Task: estimate the r²SCAN result for P substituting for O (next to 3 Hf and 3 Zr) in Hf3Zr9O4 (R32) (1 in 8).
Answer: substitution energy 3.9 eV

Task: estimate the r²SCAN+SOC result for a La substitutional on Ca (La_Ca) in trigonal calcium yttrium nickel arsenide (CaYNi2As2) (P-3m1) (substitution level 1/4).
Answer: substitution energy -0.8 eV